First-principles data

formula  space group  method  calculated energy gap [eV]
NbZr₂O₆  P3̄m1, #164  r2SCAN  0.00